At the PBEsol level, a neutral missing rubidium atom (VRb) in RbMnCl2Br [I4/mcm, No. 140] (40-atom cell) shows a calculated largest Eg near the Fermi energy of 2.063 eV and a calculated E_gap (HOMO-LUMO) of 0.000 eV.

According to r2SCAN+SOC, the (010) facet of orthorhombic IrSi (6.5 Å film) has a DOS within ~0.2 eV of EF of 0.451 states/eV per atom.

At the LDA level, a two-dimensional (2D) nanosheet of TlF [Pbcm, No. 57] (2 layers) shows an electron affinity χ of 2.88 eV.

According to r2SCAN, a neutral H interstitial in Rb2KRhCl6 [P-3m1] (30-atom cell, from the pure elements) has a defect formation energy of 1.14 eV.

At the HISS level, RbTbS2 [R-3m] shows a largest local magnetic moment (spin contribution) of 5.988 μ_B.

At the mBEEF level, a substitutional lead impurity at the silicon site (PbSi) in ScAl2Si [I-4m2, No. 119] (20% Pb) shows a DOS within ~0.4 eV of EF of 0.352 states/eV per atom.

According to PBEsol, a (110)-oriented film of VIrCuGa (about 10 Å thick, with Ag for the outermost Cu) has a work function of 4.92 eV.

At the optB88-vdW level, a neutral missing magnesium atom (VMg) (site 4 of 7) in Mg14YSn [Amm2, No. 38] (32-atom cell, from the pure elements) (remark: doubtful: it includes the strain energy of another functional's geometry) shows a defect formation energy of 0.86 eV.

At the HSE06 level, a neutral missing nitrogen atom (VN) (site 4 of 4) in HfZr6N7 [C2/m, No. 12] (28-atom cell) shows a DOS within ~0.4 eV of EF of 0.283 states/eV per atom.

According to PBEsol+DMFT, Mo2V2STe7 [P3m1] has a max. long-lived d moment (PM state) of 0.822 μ_B and a largest instantaneous d-shell magnetic moment of 2.034 μ_B.

According to r2SCAN, the (11-20) facet of Ru3Pt2Ni [P3m1, No. 156] (5.4 Å film) has a surface energy σ of 2.70 J/m2.

At the PET-OMat-S (machine-learned potential) level, ScAgZn4 [P63mc, No. 186] shows a formation energy of -0.20 eV/atom.

At the HSE06 level, a neutral K vacancy (6-fold site) in K3CrH6 [Fm-3m] (40-atom cell, from the pure elements) (remark: doubtful: it includes the strain energy of another functional's geometry) shows a defect formation energy of 2.87 eV.

According to HSE06, Mg12RhIn3 [P4/mmm, No. 123] has a DOS within ~0.4 eV of EF of 0.377 states/eV per atom.

According to HSE06, ZnSb2 [P21/c] has a separation of the closest pair of atoms of 2.624 Å.

At the PET-MAD-S 1.6 (machine-learned potential) level, a neutral missing platinum atom (VPt) (next to 8 Pt and 4 Ti) in TiPt6Ga [P4/mmm, No. 123] (32-atom cell, from the pure elements) shows a defect formation energy of 1.88 eV.